Simulation summary

RPBE run on W (Im-3m, No. 229), ordered alloy with rhenium at a site fraction x = 1/16 on the tungsten sublattice, neutral W15Re cell of symmetry Pm-3m, in tension along [100], other stresses relaxed finished: tensile stress (true) at 15% extension = 25.5 GPa